Calculated properties

crystal & space group & functional & net magnetization [μB/atom] \\
\hline
GdThO2N & P-3m1 & r2SCAN+rVV10 & 0.00 \\